## Rb2Li2TeSe (P4mm)
r2SCAN+rVV10 results
theoretical Eg (direct): 2.84 eV
theoretical band-gap energy (incl. SOC): 2.58 eV

## RuTlNaF6 (P312)
r2SCAN shifted to the HSE06 gap results
refractive index n (λ → ∞): 1.60
optical dielectric constant: 2.57
refractive index at 589 nm: 1.65
birefringence Δn at long wavelengths: 0.016
589 nm birefringence: 0.028
direct-transition absorption onset at α = 1 × 10⁴ cm⁻¹: 2.42 eV

## Pt3RhY2Ge4 (P-4m2)
DFT-r2SCAN results
formation energy: -0.95 eV atom⁻¹

## Ag4SbSe5 (I4/m)
DFT-r2SCAN results
unscreened Drude plasma frequency ħω_p: 3.72 eV
lowest bare plasma energy over all polarisations: 3.09 eV
lowest plasmon excitation energy: 15.68 eV
αs (opaque sample): 47 %
T_vis of a 10 nm film: 46 %
bandwidth of hyperbolic dispersion: 0.00 eV